Within hybrid DFT (HSE06), Ni2AlGe [P4/mmm, tetragonal] (remark: doubtful: the cell and its end members may not have kept one structure) is found to have an energy of mixing from NiAl and NiGe in the Pm-3m structure of -47.59 meV/atom.